First-principles data

crystal; space group; case; functional; remark; highest Γ-point phonon frequency [1/cm]
TiAs; Fm-3m, #225; -4.5% biaxial strain parallel to (001); PBE; without LO-TO splitting; 342
GeSi7; Pm; +1.2% uniaxial strain along [001]; PET-MAD-S 1.6 (machine-learned potential); without LO-TO splitting; 498
AlBNP; P3m1, #156; same cell size and shape as GaBNP; PET-OMat-S (machine-learned potential); without LO-TO splitting; 816
FePt2Co; P4/mmm; -; PBEsol; without LO-TO splitting; 227
Y2Sc5GaN8; P4/mmm; +1% biaxial strain in the (001) plane; PBEsol; without LO-TO splitting; 644
Y4AgHg2In; R-3m, #166; -; PET-OMat-S (machine-learned potential); without LO-TO splitting; 137
LiAgB2Si2; P-3m1; -; PBE; without LO-TO splitting; 797
Pb4S2SeTe; P3m1, #156; -; PET-OMat-S (machine-learned potential); without LO-TO splitting; 223
CdZnSe2; R3m, #160; (0001)-plane biaxial strain: +3%, cell clamped out of plane; PBEsol; without LO-TO splitting; 197
Cr3Fe3Ir2; P-6m2, #187; -; SevenNet-l3i5 (machine-learned potential); without LO-TO splitting; 269
ZrPtS4; C2/m, #12; -; PET-OMat-S+D3(BJ) (machine-learned potential); without LO-TO splitting; 358
Co2PtSi6; I4/mmm, #139; -; SevenNet-0 (machine-learned potential); without LO-TO splitting; 386